Relaxed structures from a DFT study of Cu on Zn's site at the threading screw (c-type) dislocation in ZnO (P63mc)

They can include metastable forms and reference structures, such as a clean host or a free molecule. Learned potentials proposed many of the starting structures, and made any amorphous part.

The defect in the dipole's cell (CuO336Zn335, net moment 1 μB), relaxed in r2SCAN:
672
Lattice="17.7143 -19.567 2.6031 20.9673 19.567 -2.603 0 0 10.4225" pbc="T T T"
O 27.648 12.122 -1.485
O 18.041 12.116 -1.394
O 16.437 14.898 -1.382
O 21.231 12.129 -1.261
O 24.445 12.128 -1.292
O 19.613 14.964 -1.156
Zn 14.754 10.248 -1.065
O 22.836 14.951 -1.097
Zn 16.395 7.484 -0.854
Zn 27.699 10.241 -0.908
Zn 16.37 13.004 -0.856
Zn 26.094 7.43 -0.773
Zn 18.001 10.245 -0.791
O 21.216 17.765 -0.832
Zn 19.612 7.442 -0.666
Zn 21.228 10.247 -0.673
Zn 24.468 10.243 -0.712
Zn 26.088 13.042 -0.699
Zn 17.993 4.655 -0.578
Zn 22.855 7.444 -0.639
Zn 22.844 13.044 -0.591
Zn 19.604 13.058 -0.644
Zn 24.494 4.642 -0.532
Zn 21.237 4.655 -0.476
Zn 17.961 15.853 -0.546
Zn 21.216 15.838 -0.399
Zn 19.629 1.881 -0.232
Zn 22.875 1.875 -0.221
O 5.119 4.651 -0.107
O 32.287 1.882 0.015
Zn 24.443 -0.891 0.129
Zn 1.861 0.903 0.098
Zn 5.105 0.893 0.099
Zn 37.283 0.898 0.14
O 8.299 4.774 0.09
Zn 14.598 -0.886 0.188
Zn 8.307 0.849 0.195
O 9.764 2.127 0.178
O 34.022 4.653 0.229
Zn 27.629 -0.817 0.261
Zn 33.937 0.878 0.252
O 9.99 7.458 0.422
Zn 16.347 -3.661 0.523
Zn 6.721 3.667 0.504
O 11.453 -4.642 0.622
Zn 26.06 -3.657 0.558
O 11.645 4.646 0.608
O 11.596 10.259 0.568
O 30.985 -4.64 0.687
O 30.803 4.643 0.71
Cu 30.912 -1.558 0.783
Zn 11.537 1.544 0.759
O 13.214 7.467 0.789
Zn 27.615 -6.55 0.946
Zn 13.13 -3.585 0.863
Zn 32.479 3.582 0.941
Zn 9.825 3.924 0.93
Zn 8.278 6.58 0.86
O 29.24 7.446 0.922
O 14.811 10.277 0.916
Zn 29.185 -3.867 0.991
O 8.277 -4.613 1.095
O 13.444 1.995 1.086
O 14.835 4.697 1.141
O 16.428 7.472 1.125
O 27.63 10.244 1.07
O 16.4 13.112 1.118
Zn 11.564 -6.496 1.247
O 32.788 -1.927 1.157
O 9.954 -1.712 1.206
O 27.635 4.607 1.175
Zn 11.538 6.527 1.221
O 26.034 7.434 1.204
O 18.021 10.284 1.187
Zn 30.868 -6.508 1.325
O 29.298 1.704 1.281
O 19.615 7.441 1.312
O 22.828 7.443 1.341
O 21.222 10.271 1.305
O 24.431 10.269 1.267
O 19.614 13.107 1.335
O 26.035 13.09 1.282
Zn 9.95 -9.322 1.387
O 5.095 -4.616 1.409
O 17.996 4.612 1.403
Zn 30.917 6.491 1.353
Zn 13.139 9.341 1.386
O 22.824 13.088 1.387
O 17.987 15.929 1.431
Zn 9.971 -3.69 1.514
O 21.218 4.618 1.505
O 24.444 4.615 1.451
Zn 29.302 9.311 1.543
Zn 14.734 12.141 1.549
Zn 8.348 -6.511 1.619
O 6.706 -1.811 1.585
O 26.052 1.81 1.635
Zn 29.326 3.679 1.594
O 21.207 15.896 1.578
Zn 32.462 -3.774 1.726
O 3.489 -1.809 1.744
O 35.693 -1.761 1.721
O 16.356 1.771 1.667
Zn 13.148 3.829 1.659
Zn 27.698 6.501 1.715
Zn 14.755 6.589 1.657
Zn 16.366 9.351 1.705
O 19.594 1.807 1.75
O 22.834 1.81 1.761
Zn 26.064 9.305 1.807
Zn 17.969 12.146 1.834
Zn 27.663 12.081 1.754
Zn 16.304 14.966 1.799
Zn 17.974 6.521 1.905
Zn 19.595 9.325 1.893
Zn 22.833 9.324 1.932
Zn 24.449 12.121 1.939
Zn 6.754 -3.742 2.009
Zn 16.337 3.724 1.998
Zn 21.216 6.525 2.012
Zn 24.458 6.52 1.958
Zn 21.204 12.127 1.968
O 17.926 -0.992 2.087
O 21.199 -0.979 2.079
O 24.457 -0.984 2.117
O 1.861 0.983 2.082
O 5.127 0.985 2.088
O 37.269 0.999 2.125
Zn 26.097 3.74 2.065
Zn 19.56 14.935 2.078
Zn 22.82 14.913 2.132
Zn 3.5 -3.735 2.176
O 14.563 -1.048 2.223
O 8.352 1.014 2.197
Zn 19.588 3.735 2.181
Zn 22.84 3.734 2.197
O 27.661 -1.01 2.261
Zn 8.258 -0.924 2.281
Zn 11.057 -0.64 2.265
Zn 30.419 0.568 2.265
Zn 27.604 0.931 2.347
Zn 14.635 0.959 2.289
O 33.912 1.06 2.287
O 19.577 -14.917 2.44
O 19.576 -3.753 2.368
O 22.829 -3.752 2.391
Zn 5.117 -0.957 2.445
Zn 33.989 -0.937 2.373
Zn 21.177 17.697 2.389
O 16.307 -14.921 2.532
O 16.323 -3.753 2.502
O 26.076 -3.755 2.549
Zn 1.876 -0.948 2.493
Zn 37.31 -0.94 2.496
Zn 17.964 0.948 2.457
Zn 21.212 0.951 2.491
Zn 24.455 0.957 2.477
O 6.748 3.757 2.495
O 17.955 -12.135 2.632
O 21.203 -12.122 2.603
O 19.583 -9.328 2.64
O 17.964 -6.53 2.611
O 21.202 -6.529 2.557
O 24.421 -12.081 2.724
O 22.816 -9.309 2.675
O 24.451 -6.536 2.66
O 30.854 -1.214 2.694
O 11.543 1.122 2.703
O 14.712 -12.118 2.82
O 16.348 -9.34 2.757
O 14.724 -6.572 2.818
Zn 19.567 -1.829 2.801
Zn 22.819 -1.828 2.824
Zn 3.491 1.828 2.807
O 8.347 6.568 2.837
O 26.069 -9.337 2.864
O 27.673 -6.565 2.923
O 29.269 -3.865 2.948
O 13.078 -3.796 2.851
Zn 16.294 -1.806 2.854
Zn 6.713 1.826 2.917
Zn 35.643 1.814 2.908
O 32.423 3.784 2.932
O 9.949 3.851 2.882
Zn 17.96 -15.883 3.014
Zn 21.199 -15.888 2.995
O 13.1 -9.319 3.021
Zn 26.029 -1.825 2.97
O 9.989 9.319 3.021
O 11.468 -12.116 3.131
Zn 17.973 -4.623 3.122
Zn 21.197 -4.625 3.066
Zn 5.096 4.633 3.114
Zn 14.724 -15.907 3.182
Zn 19.589 -13.086 3.184
Zn 22.805 -13.085 3.233
Zn 19.593 -7.446 3.229
O 11.489 -6.507 3.228
Zn 24.421 -4.629 3.155
Zn 9.816 1.921 3.224
O 11.601 6.496 3.204
Zn 16.36 -13.093 3.289
Zn 17.989 -10.279 3.302
Zn 21.199 -10.264 3.267
Zn 22.804 -7.43 3.26
O 30.926 -6.493 3.308
Zn 14.775 -4.673 3.319
Zn 29.125 -1.934 3.263
O 30.847 6.508 3.335
Zn 24.397 -10.233 3.389
O 9.881 -9.311 3.365
Zn 16.391 -7.462 3.352
Zn 26.006 -7.46 3.448
Zn 13.194 -1.934 3.412
Zn 8.251 4.683 3.395
Zn 34.122 4.66 3.397
O 13.207 9.294 3.366
Zn 13.141 -13.078 3.539
Zn 14.766 -10.262 3.489
Zn 27.573 -4.678 3.465
O 9.764 -3.836 3.483
Zn 32.515 1.914 3.472
O 29.245 9.312 3.524
O 14.818 12.111 3.526
Zn 27.641 -10.238 3.645
Zn 13.165 -7.451 3.649
O 8.248 -6.547 3.599
O 13.143 3.587 3.628
O 29.14 3.811 3.567
O 14.79 6.46 3.631
Zn 9.925 7.449 3.64
O 32.469 -3.582 3.698
O 27.613 6.535 3.696
O 16.411 9.288 3.682
O 27.63 12.108 3.733
Zn 11.551 -10.266 3.798
Zn 29.246 -7.428 3.753
Zn 11.543 -4.621 3.82
O 26.024 9.317 3.786
Zn 11.54 10.262 3.802
O 18.024 12.116 3.81
O 16.437 14.945 3.772
Zn 30.8 -4.631 3.938
Zn 11.475 4.642 3.861
Zn 30.903 4.624 3.911
O 18.004 6.466 3.884
O 24.427 6.477 3.939
O 19.622 9.292 3.87
O 22.829 9.304 3.911
O 21.227 12.126 3.949
O 24.438 12.141 3.918
Zn 9.949 -7.456 4.015
O 6.674 -3.648 3.999
O 11.345 -1.378 3.975
O 30.708 1.251 4.018
O 16.375 3.647 3.976
O 21.219 6.481 3.99
Zn 13.123 7.443 4.036
O 26.033 3.648 4.054
Zn 29.306 7.444 4.138
Zn 14.75 10.247 4.149
O 19.613 14.949 4.061
O 22.838 14.955 4.113
O 3.459 -3.673 4.156
O 19.596 3.677 4.159
O 22.817 3.674 4.176
O 8.174 -0.793 4.261
O 14.619 0.841 4.289
O 27.534 0.792 4.326
Zn 12.781 1.729 4.345
Zn 14.691 4.612 4.333
Zn 27.686 10.228 4.312
Zn 16.362 13.053 4.319
Zn 8.27 -4.762 4.377
Zn 9.554 -2.141 4.355
Zn 32.081 -1.734 4.417
O 5.051 -0.877 4.425
O 33.928 -0.837 4.365
O 17.942 0.891 4.434
Zn 28.953 2.097 4.403
Zn 16.351 7.435 4.353
Zn 26.052 7.469 4.444
Zn 17.979 10.241 4.41
O 21.22 17.76 4.371
O 1.837 -0.89 4.472
O 37.266 -0.883 4.472
O 21.192 0.893 4.47
O 24.409 0.877 4.457
Zn 27.637 4.737 4.451
Zn 19.587 7.439 4.54
Zn 21.213 10.245 4.537
Zn 24.449 10.26 4.5
Zn 26.081 13.054 4.513
Zn 5.096 -4.654 4.634
Zn 17.943 4.64 4.636
Zn 22.832 7.448 4.574
Zn 19.594 13.042 4.564
Zn 22.835 13.049 4.62
Zn 21.203 4.656 4.734
Zn 24.448 4.65 4.678
Zn 17.959 15.824 4.676
O 16.354 -1.874 4.843
O 19.601 -1.873 4.783
O 22.866 -1.875 4.806
O 3.516 1.875 4.789
Zn 16.248 1.857 4.797
Zn 21.216 15.835 4.805
Zn 6.669 -1.871 4.906
Zn 35.575 -1.847 4.852
O 6.812 1.863 4.902
O 35.681 1.881 4.898
O 17.955 -15.808 4.995
O 21.21 -15.815 4.976
O 21.225 -4.648 5.046
Zn 3.458 -1.878 4.981
O 26.161 -1.867 4.954
Zn 19.559 1.876 4.971
Zn 22.809 1.878 4.997
Zn 26.025 1.869 4.954
O 17.969 -4.647 5.102
O 24.493 -4.647 5.139
O 5.149 4.643 5.097
O 14.702 -15.809 5.161
O 19.594 -13.036 5.163
O 22.833 -13.029 5.214
O 21.217 -10.235 5.246
O 19.598 -7.442 5.209
O 22.846 -7.43 5.24
O 29.501 -1.891 5.196
O 10.139 1.884 5.155
O 16.344 -13.035 5.268
O 17.984 -10.257 5.28
O 16.381 -7.483 5.329
O 14.791 -4.768 5.299
Zn 17.984 -0.888 5.309
Zn 21.228 -0.899 5.308
Zn 24.489 -0.894 5.35
Zn 1.883 0.902 5.31
Zn 5.144 0.894 5.316
Zn 37.319 0.896 5.346
Zn 17.951 -17.732 5.425
O 24.452 -10.223 5.366
O 26.091 -7.449 5.426
O 27.748 -4.654 5.437
O 13.325 -2.12 5.388
Zn 27.842 -0.896 5.449
Zn 14.783 -0.843 5.405
Zn 8.488 0.888 5.401
O 8.406 4.653 5.365
O 34.127 4.772 5.378
O 13.106 -13.003 5.515
O 14.73 -10.232 5.467
Zn 34.109 0.857 5.466
O 32.637 2.125 5.455
O 13.1 -7.452 5.632
Zn 19.604 -3.675 5.601
Zn 22.842 -3.681 5.62
O 10.004 7.447 5.62
Zn 19.588 -14.94 5.671
O 29.338 -7.455 5.735
Zn 16.368 -3.661 5.713
Zn 6.741 3.664 5.735
Zn 16.358 -14.944 5.77
Zn 21.202 -12.117 5.835
O 11.494 -10.253 5.78
Zn 17.996 -6.479 5.837
Zn 21.212 -6.477 5.792
O 11.445 -4.639 5.818
Zn 26.078 -3.665 5.79
O 11.634 4.643 5.834
O 11.599 10.251 5.782
Zn 17.99 -12.137 5.865
Zn 19.6 -9.3 5.872
Zn 22.81 -9.284 5.912
Zn 24.442 -6.474 5.896
O 30.972 -4.648 5.914
O 30.791 4.658 5.907
Zn 14.778 -12.116 6.04
Zn 24.397 -12.094 5.971
Zn 16.401 -9.333 5.991
O 9.877 -7.457 5.998
Zn 11.552 -1.537 5.968
Zn 30.902 1.492 6.044
O 13.202 7.443 6.013
Zn 26.038 -9.303 6.097
Zn 14.812 -6.574 6.069
Zn 27.664 -6.49 6.144
Zn 13.265 -3.917 6.139
Zn 29.298 -3.584 6.144
Zn 9.957 3.588 6.074
Zn 8.332 6.496 6.055
O 29.231 7.477 6.121
O 14.81 10.251 6.127
Zn 13.164 -9.323 6.25
Zn 32.604 3.917 6.219
O 9.645 -1.988 6.298
O 14.812 4.613 6.306
O 16.411 7.437 6.33
O 27.645 10.288 6.291
O 16.457 13.006 6.299
Zn 11.559 -12.129 6.372
Zn 11.553 -6.519 6.43
O 8.255 -4.689 6.352
O 13.136 1.716 6.416
O 29.018 1.981 6.357
O 27.613 4.691 6.427
O 26.023 7.471 6.423
O 18.033 10.233 6.388
O 32.468 -1.726 6.5
Zn 11.523 6.498 6.458
Zn 30.904 6.528 6.545
O 19.621 7.425 6.52
O 21.231 10.263 6.517
O 24.434 10.283 6.479
O 19.634 13.086 6.546
O 26.054 13.108 6.492
Zn 9.952 -9.329 6.594
Zn 30.855 -6.495 6.562
O 5.093 -4.604 6.615
O 17.996 4.614 6.619
O 22.833 7.441 6.553
Zn 13.139 9.319 6.596
O 22.84 13.09 6.599
Zn 13.118 3.693 6.724
O 21.226 4.613 6.715
O 24.447 4.612 6.658
Zn 14.751 12.12 6.74
O 18.035 15.917 6.666
Zn 32.459 -3.704 6.803
O 35.719 -1.813 6.846
O 16.384 1.813 6.795
Zn 14.742 6.512 6.83
Zn 29.31 9.338 6.756
O 21.246 15.895 6.785
Zn 8.336 -6.58 6.868
Zn 9.943 -3.822 6.87
O 6.733 -1.764 6.879
O 26.087 1.771 6.927
Zn 29.297 3.814 6.942
Zn 16.364 9.319 6.906
O 3.494 -1.802 6.963
O 19.603 1.81 6.954
O 22.846 1.804 6.979
Zn 27.688 6.578 6.961
Zn 26.075 9.345 7.026
Zn 18.017 12.077 7.05
Zn 17.974 6.523 7.114
Zn 19.613 9.304 7.105
Zn 22.846 9.322 7.143
Zn 16.453 14.791 7.067
Zn 6.753 -3.718 7.209
Zn 16.336 3.744 7.219
Zn 21.224 6.518 7.224
Zn 24.463 6.518 7.17
Zn 21.23 12.118 7.181
Zn 24.472 12.135 7.151
O 17.964 -0.982 7.297
O 21.23 -0.979 7.291
O 24.503 -0.993 7.333
O 1.881 0.984 7.294
O 5.157 0.998 7.3
O 37.297 0.987 7.334
Zn 26.1 3.722 7.267
Zn 19.619 14.911 7.286
Zn 22.858 14.914 7.344
O 17.965 -17.687 7.407
Zn 3.501 -3.729 7.393
O 14.739 -1.01 7.406
O 8.522 1.053 7.436
Zn 19.593 3.736 7.386
Zn 22.848 3.731 7.413
O 27.869 -1.051 7.485
Zn 8.454 -0.954 7.502
Zn 34.169 -0.927 7.544
Zn 12.03 0.646 7.475
Zn 14.832 0.928 7.491
O 34.069 1.013 7.465
O 22.85 -3.757 7.6
O 19.598 -3.749 7.582
Zn 31.375 -0.679 7.588
Zn 27.804 0.957 7.554
Zn 21.256 17.69 7.608
O 19.597 -14.917 7.652
O 16.344 -3.752 7.704
Zn 37.314 -0.955 7.69
Zn 1.875 -0.947 7.704
Zn 5.124 -0.943 7.67
Zn 24.471 0.947 7.702
Zn 17.975 0.96 7.654
Zn 21.219 0.951 7.702
O 6.763 3.757 7.714
O 16.338 -14.912 7.751
O 17.975 -12.13 7.845
O 21.223 -12.128 7.815
O 17.977 -6.531 7.818
O 21.216 -6.533 7.77
O 26.102 -3.753 7.769
O 24.463 -12.125 7.947
O 19.596 -9.329 7.852
O 22.836 -9.323 7.89
O 24.463 -6.531 7.875
O 11.548 -1.117 7.912
O 14.752 -12.073 8.019
O 16.367 -9.326 7.969
O 14.746 -6.56 8.046
Zn 19.6 -1.824 8.016
Zn 22.854 -1.832 8.029
O 30.884 1.075 8.008
Zn 3.515 1.833 8.014
O 8.361 6.573 8.03
O 26.078 -9.341 8.074
O 27.697 -6.57 8.12
O 13.142 -3.845 8.091
O 29.341 -3.795 8.136
Zn 16.378 -1.821 8.127
Zn 26.131 -1.805 8.111
Zn 6.791 1.81 8.067
O 10.009 3.799 8.063
Zn 17.981 -15.885 8.227
Zn 21.22 -15.887 8.205
O 13.106 -9.307 8.23
Zn 35.713 1.821 8.178
O 32.483 3.839 8.17
O 9.984 9.318 8.233
Zn 17.996 -4.626 8.323
Zn 21.219 -4.628 8.277
Zn 5.111 4.623 8.335
Zn 14.745 -15.899 8.377
Zn 19.604 -13.087 8.397
Zn 22.823 -13.093 8.448
O 11.481 -12.097 8.355
Zn 19.606 -7.447 8.44
O 11.49 -6.488 8.414
Zn 24.447 -4.622 8.376
Zn 13.274 -1.915 8.432
O 11.598 6.508 8.439
Zn 16.376 -13.083 8.496
Zn 18.001 -10.277 8.517
Zn 21.212 -10.268 8.479
Zn 22.821 -7.439 8.47
O 30.928 -6.503 8.542
Zn 32.606 1.91 8.507
Zn 8.311 4.675 8.532
O 30.845 6.495 8.526
Zn 24.42 -10.263 8.595
O 9.885 -9.282 8.576
Zn 16.414 -7.458 8.578
Zn 26.026 -7.458 8.647
Zn 14.84 -4.675 8.605
Zn 27.643 -4.669 8.604
Zn 9.893 1.937 8.625
O 13.207 9.31 8.576
Zn 14.783 -10.23 8.705
Zn 29.205 -1.937 8.699
O 13.324 3.839 8.694
Zn 34.182 4.671 8.68
O 29.25 9.298 8.735
O 14.828 12.109 8.723
Zn 13.193 -12.994 8.767
Zn 13.168 -7.437 8.85
O 8.301 -6.452 8.843
O 32.677 -3.859 8.77
O 9.948 -3.58 8.839
O 14.841 6.549 8.811
Zn 27.644 -10.255 8.854
O 29.301 3.576 8.913
O 27.661 6.457 8.936
Zn 9.921 7.45 8.861
O 16.43 9.322 8.886
Zn 11.554 -10.24 9.013
Zn 29.25 -7.438 8.975
Zn 11.544 4.623 9.032
O 26.046 9.293 9.003
Zn 11.535 10.257 9.011
Zn 11.616 -4.634 9.072
Zn 30.883 -4.608 9.113
O 18.024 6.478 9.096
O 24.447 6.47 9.148
O 19.636 9.293 9.085
O 22.84 9.301 9.122
Zn 9.969 -7.431 9.248
O 6.716 -3.641 9.188
O 11.742 1.381 9.187
O 16.414 3.651 9.209
O 26.069 3.651 9.245
Zn 30.963 4.633 9.159
O 21.238 6.48 9.202
Zn 13.139 7.455 9.228
O 31.092 -1.485 9.272
O 3.496 -3.672 9.371
O 19.631 3.676 9.366
O 22.85 3.675 9.391
Zn 29.322 7.435 9.368
Zn 8.401 -4.604 9.545
O 8.473 -0.835 9.502
O 34.257 -0.795 9.523
O 14.912 0.795 9.472
Zn 6.74 -7.425 9.564
Zn 32.91 -2.171 9.643
Zn 10.313 -1.722 9.558
O 5.15 -0.886 9.647
O 27.81 0.847 9.553
O 18.036 0.88 9.634
Zn 29.649 1.718 9.64
Zn 13.533 2.144 9.565
Zn 27.754 4.603 9.623
Zn 14.819 4.764 9.588
O 1.901 -0.889 9.683
O 37.373 -0.874 9.67
O 21.249 0.893 9.681
O 24.496 0.888 9.679
Zn 5.15 -4.634 9.848
Zn 6.844 -1.851 10.009
O 19.569 -1.872 9.998
O 22.832 -1.878 10.011
O 3.487 1.877 9.996
O 16.273 -1.861 10.111
O 26.082 -1.873 10.1
O 6.735 1.879 10.056
Zn 16.418 1.874 10.116
Zn 26.181 1.86 10.06
O 17.966 -15.812 10.208
O 21.22 -15.81 10.185
Zn 3.534 -1.872 10.184
Zn 35.766 -1.869 10.169
O 35.608 1.862 10.163
O 17.938 -4.641 10.306
O 21.204 -4.648 10.257
O 14.715 -15.813 10.367
O 19.591 -13.031 10.376
O 22.831 -13.037 10.427
O 19.579 -7.437 10.42
O 22.829 -7.434 10.449
O 24.467 -4.649 10.357
O 12.946 -1.882 10.363
O 16.344 -13.028 10.477
O 17.967 -10.24 10.495
O 21.207 -10.236 10.457
Zn 17.942 -0.891 10.526
Zn 21.201 -0.899 10.518
Zn 17.972 -17.737 10.64
O 24.439 -10.236 10.571
O 26.056 -7.481 10.626
O 16.339 -7.44 10.554
O 27.657 -4.746 10.588
O 14.681 -4.65 10.575
O 13.123 -13.006 10.743
O 14.725 -10.223 10.683
O 29.113 -2.053 10.684
O 13.083 -7.445 10.83
Zn 19.582 -3.677 10.81
Zn 22.822 -3.68 10.832
Zn 19.598 -14.937 10.882
Zn 16.372 -14.937 10.971
Zn 21.204 -12.119 11.046
O 11.491 -10.25 10.991
O 29.323 -7.453 10.959
Zn 21.2 -6.478 11.001
Zn 17.988 -12.125 11.075
Zn 19.593 -9.296 11.084
Zn 22.805 -9.288 11.119
Zn 17.981 -6.471 11.056
Zn 24.427 -6.479 11.1
Zn 24.405 -12.111 11.169
Zn 16.385 -9.299 11.204
O 9.886 -7.446 11.225
Zn 14.79 -12.101 11.266
Zn 26.021 -9.327 11.307
Zn 14.756 -6.493 11.265
Zn 13.159 -9.307 11.463
Zn 11.556 -12.129 11.573
O 17.938 -17.688 12.622
